the reaction MoO(NH2)(OH)* → MoO(NH)(OH)* + H* on Mo/N-terminated β-Mo2N(001) by r2SCAN+rVV10//rev-vdW-DF2 (remark: the same calculation in rev-vdW-DF2 missed its lab check; the program warned about an electronic state) → activation energy from the adsorbed reactant 1.58 eV
bare (100)-oriented silicon surface with asymmetric dimers in a primitive (2×2) pattern, N atom (bonded to O and Co, and to Si of the surface) of intact adsorbed Co(CO)3(NO), surface coverage 0.85 nm⁻² by HSE06 ΔSCF on r2SCAN+rVV10 geometries (remark: its lab check passed, but had no case like this; less sure, as electrons probably drifted into a level that the hole pulls down) → N 1s core-electron binding energy (CEBE) from the adsorbate-free substrate's vacuum level on a scale anchored to one measured line 402.96 eV